DFT results

We ran GGA-PBEsol on Cd on a lattice site (site 1 of 2) in 9R Li [R-3m] (1 out of 48) and found that its substitution energy E_sub is -0.7 eV.